Simulation summary

rev-vdW-DF2 gives the reaction CH3N(CH)CH3* → N(CH3)2* + CH* on Al-terminated Al3Ti(110) (remark: this method missed its lab check) an activation barrier from the adsorbed reactant of 0.58 eV.
rev-vdW-DF2 predicts that H scission step BHOC(CH₃)(CHC(CH₃)(O))* → BOC(CH₃)(CHC(CH₃)(O))* + H* on the (101̄5) facet of Ru (remark: this method missed its lab check) has an activation barrier from the adsorbed reactant of 0.01 eV.
RPBE//rev-vdW-DF2 predicts that the fragmentation of adsorbed CH₂CH into CH₂ and CH adspecies on Si-terminated NbSi₂(101̄2) (remark: the barrier may be far too high, as the path may not begin at the reactant's lowest pose) has an activation barrier from the adsorbed reactant of 0.90 eV.
optB88-vdW//rev-vdW-DF2 gives decomposition of adsorbed Ir(CH₂CHCH₂)(CO)₃ to adsorbed Ir(CO)₃ and adsorbed CH₂CHCH₂ on the Ir(111) surface (remark: the same calculation in rev-vdW-DF2 missed its lab check; a bond is so stretched that an adsorbate may be little more than its pieces; a ligand is bound by another atom than usual; it probably has a faster way to split) an activation barrier from the adsorbed reactant of 0.64 eV.
r²SCAN+rVV10//rev-vdW-DF2 gives bond scission in SiCl₂N(CH₃)₂* giving N(CH₃)₂* and SiCl₂* on C49-TiSi₂(021) terminated by Si atoms (lattice constants a < c < b) (remark: the same calculation in rev-vdW-DF2 missed its lab check; the barrier may be too low, as DFT didn't follow the whole path) an activation barrier from the adsorbed reactant of 0.43 eV.
optB88-vdW//rev-vdW-DF2 predicts that decomposition of adsorbed Mo(OH)F₄ to adsorbed MoF₄ and adsorbed OH on the Mo(110) surface (remark: the same calculation in rev-vdW-DF2 missed its lab check) has an activation barrier from the adsorbed reactant of 0.11 eV.
r²SCAN+rVV10//rev-vdW-DF2 predicts that SiH₃SiH₂* dissociation into SiH₃* and SiH₂* on the Co/Si-terminated CoSi₂(110) surface (remark: the same calculation in rev-vdW-DF2 missed its lab check; a bond is so stretched that an adsorbate may be little more than its pieces; the barrier may be far too high, as the path may not begin at the reactant's lowest pose; an earlier saddle may be higher) has an activation barrier from the adsorbed reactant of 0.53 eV.
RPBE//rev-vdW-DF2 predicts that the reaction MoO* → Mo* + O* on Si-terminated hexagonal MoSi2(10-11) (remark: the saddle has no imaginary mode on a rigid slab; the barrier may be far too high, as the path may not begin at the reactant's lowest pose) has an activation barrier from the adsorbed reactant of 0.84 eV.
rev-vdW-DF2 predicts that the reaction CH3CH(CH3)NCHCH3* → CH3CH(CH3)NCCH3* + H* on Al-terminated θ-CuAl2(001) (remark: this method missed its lab check) has an activation barrier from the adsorbed reactant of 1.11 eV and an energy of the transition state relative to the gas-phase reactant of -1.04 eV.
optB88-vdW//rev-vdW-DF2 gives the reaction Al(N(CH3)2)2Br* → Al(N(CH3)2)2* + Br* on Al-terminated γ-TiAl(110) (remark: the same calculation in rev-vdW-DF2 missed its lab check) an activation barrier from the adsorbed reactant of 0.33 eV and an energy of the transition state relative to the gas-phase reactant of -2.57 eV.
optB88-vdW//rev-vdW-DF2 gives the decomposition of chemisorbed or physisorbed CHNH to surface-bound HCN and H on Al/Ni-terminated NiAl(110) (remark: the same calculation in rev-vdW-DF2 missed its lab check) an activation barrier from the adsorbed reactant of 1.42 eV.
rev-vdW-DF2 predicts that the elementary step Mo(NH₂)Cl₂* → MoCl₂* + NH₂* on the Mo/N termination of β-Mo₂N(001) (remark: this method missed its lab check) has an activation barrier from the adsorbed reactant of 0.71 eV.
optB88-vdW//rev-vdW-DF2 gives the decomposition SiHCl₂* → SiHCl* + Cl* over MnP-structured RhSi (011), Si termination, axes b < a < c (remark: the same calculation in rev-vdW-DF2 missed its lab check) an activation barrier from the adsorbed reactant of 0.03 eV.
RPBE//rev-vdW-DF2 predicts that the decomposition of chemisorbed or physisorbed Ti(NH₃)Cl₄ to surface-bound Ti(NH₃)Cl₃ and Cl on N/Ti-terminated TiN(100) has an activation barrier from the adsorbed reactant of 0.91 eV.
rev-vdW-DF2 predicts that the splitting of surface-bound HI into adsorbed hydrogen and iodine atoms on Si-terminated Mo₃Si(110) (remark: this method missed its lab check) has an activation barrier from the adsorbed reactant of 0.10 eV and an energy of the transition state relative to the gas-phase reactant of -0.44 eV.
optB88-vdW//rev-vdW-DF2 gives *Al(N(CH₃)₂)3Cl → *Al(N(CH₃)₂)2Cl + *N(CH₃)₂ on RuAl(100) (Al-terminated) (remark: the same calculation in rev-vdW-DF2 missed its lab check) an activation barrier from the adsorbed reactant of 0.62 eV.
r²SCAN+rVV10//rev-vdW-DF2 gives decomposition of adsorbed CC(O)CHC(C)O to adsorbed CC(O)CHCO and adsorbed atomic carbon on the Rh(211) surface (remark: the same calculation in rev-vdW-DF2 missed its lab check; a much lower path may exist; the slab's lower magnetic state isn't used) an activation barrier from the adsorbed reactant of 1.69 eV.
optB88-vdW//rev-vdW-DF2 gives *CH₂CH → *C₂H₂ + *H over W(110) (remark: the same calculation in rev-vdW-DF2 missed its lab check) an activation barrier from the adsorbed reactant of 0.13 eV.
RPBE//rev-vdW-DF2 predicts that splitting of chemisorbed SiCl₂ into adsorbed SiCl and a chlorine adatom on Si-terminated TaSi₂(101̄2) (remark: the saddle is mainly another motion than the bond's breaking) has an activation barrier from the adsorbed reactant of 0.29 eV and an energy of the transition state relative to the gas-phase reactant of -1.07 eV.
RPBE//rev-vdW-DF2 gives Pt(CH₃)₂(CO)₂* → Pt(CH₃)₂(CO)* + CO* on Si-terminated PtSi(011) (b < a < c) (remark: it probably has a faster way to split) an activation barrier from the adsorbed reactant of 0.62 eV and an energy of the transition state relative to the gas-phase reactant of 0.42 eV.
r²SCAN+rVV10//rev-vdW-DF2 gives *CH₂CCH → *CHCCH + *H over Cu(111) (remark: the same calculation in rev-vdW-DF2 missed its lab check) an activation barrier from the adsorbed reactant of 1.34 eV.
optB88-vdW//rev-vdW-DF2 gives the decomposition of chemisorbed or physisorbed CH₃C(CH₂)NC to surface-bound CH₂C(CH₂)NC and H on Ni/Si-terminated NiSi(111) (remark: the same calculation in rev-vdW-DF2 missed its lab check; the surface itself rearranges; the barrier may be far too high, as the path may not begin at the reactant's lowest pose) an activation barrier from the adsorbed reactant of 1.27 eV.
RPBE//rev-vdW-DF2 gives the reaction WI3* → WI2* + I* on Si-terminated tetragonal WSi2(112) an activation barrier from the adsorbed reactant of 0.00 eV.
r²SCAN+rVV10//rev-vdW-DF2 gives CH₃CH₂CH₂CH* → CH₃CH₂CH₂C* + H* on Si-terminated TiSi(210) (b < c < a) (remark: the same calculation in rev-vdW-DF2 missed its lab check) an activation barrier from the adsorbed reactant of 0.99 eV.